We ran r2SCAN on Al on Ga's site next to Zr on Ga's site in β-Ga2O3 (C2/m) (charge +1, on the Ga site with 6 O at 1.94 to 2.07 Å) (remark: such values missed their lab check, which had only other elements) and found that its initial-state Ga 2p binding-energy shift from the perfect crystal (one atom 2.8 Å from the defect's centre) is 0.42 eV, its initial-state Ga 2p binding-energy shift from the perfect crystal (one atom 3.0 Å from the defect's centre, the lower in value of 2 sorts there) is 0.43 eV, its initial-state Ga 2p binding-energy shift from the perfect crystal (one atom 3.0 Å from the defect's centre, the higher in value of 2 sorts there) is 0.51 eV, its initial-state Ga 2p binding-energy shift from the perfect crystal (one atom 4.1 Å from the defect's centre) is 0.27 eV, its initial-state Ga 2p binding-energy shift from the perfect crystal (one atom 4.3 Å from the defect's centre) is 0.47 eV and its initial-state Ga 2p binding-energy shift from the perfect crystal (one atom 4.5 Å from the defect's centre) is 0.24 eV.